According to DFT-r2SCAN, a substitutionally disordered alloy of (Y0.896Sc0.104)2O3 in No. 206 has a mixing energy of 11.8 meV/atom, an interaction parameter of 0.315 eV per shared site, a density of 4.93 g/cm³ and a volume above Vegard's law of 0.0 %.

At the DFT-r2SCAN level, Gd3YO6 (14-50) in No. 148 (top layer O (out of GdO), then O, Gd (out of GdO) and Gd4Y2O8) shows a filled surface states above valence top of 0.56 eV, an empty surface states below conduction bottom of 0.56 eV and a tensile surface stress averaged over directions of 0.8 N/m.

According to r²SCAN+rVV10 with HSE06 band edges, F(Se) in Ba2SiSe4 in No. 11 (site 4f at 0.01 0.51 0.28) has a transition level above valence band (+1/-1) of 2.19 eV and a transition level below conduction band (+1/-1) of 1.06 eV.

According to r²SCAN with HSE06 band edges, O(P) in Be2Ge2As3P in No. 5 has a zero phonon line (electron capture at charge 0) of 0.67 eV, a relaxation energy (electron capture at charge 0) of 0.41 eV, a mean phonon energy (electron capture at charge 0) of 27 meV and a classical barrier to nonradiative capture (electron capture at charge 0) of 0.04 eV.

According to DFT-r2SCAN, the (11-1) surface of KBiO2 in C2/c (ending in K over O, from the bulk band edges) has an electron affinity of 1.5 eV.

At the r²SCAN with HSE06 band edges level, P(i) in Ca4GeP4 in No. 137 (in the growth that favours it most) shows a formation energy with Fermi level at valence band top (charge +3) of 1.40 eV, a formation energy with Fermi level at valence band top (charge +2) of 1.52 eV, a formation energy with Fermi level at valence band top (charge +1) of 1.30 eV and a formation energy with Fermi level at valence band top (charge 0) of 2.08 eV.

According to r²SCAN with HSE06 band edges, Zn(Se) in MgZn2Se3 in No. 9 (site 4a at 0.37 0.24 0.63, in the growth that favours it most) (remark: further charges may be stable) has a formation energy with Fermi level in mid gap of 2.62 eV.

According to DFT-r2SCAN, W3Mo (011) in No. 71 (top layer a half layer of Mo, then W) has a tensile surface stress averaged over directions of 3.9 N/m.

According to DFT-r2SCAN, LaIr4B4 (100) in No. 86 (top layer a half layer of La, then Ir) has an outer atoms move out from slab middle (La) of -0.26 Å.

According to r²SCAN with HSE06 band edges, O(i) in barite-type SrSO4 has a transition level above valence band (+2/+1) of 0.58 eV, a transition level below conduction band (+2/+1) of 7.51 eV, a transition level above valence band (+1/0) of 1.47 eV, a transition level below conduction band (+1/0) of 6.62 eV, a transition level above valence band (0/-2) of 3.61 eV and a transition level below conduction band (0/-2) of 4.49 eV.

At the DFT-r2SCAN level, CeRu2B2 (010) in No. 70 (top layer B, then CeRu2) shows an outer atoms move out from slab middle (B) of -0.25 Å.

At the r²SCAN+rVV10 level, C7H6CuMo2N4O7 (011) in No. 2 (top layer O (out of OH2), then 2 H (out of OH2) and N) shows a filled surface states above valence top of 0.17 eV, an empty surface states below conduction bottom of 0.72 eV and a tensile surface stress averaged over directions of 0.2 N/m.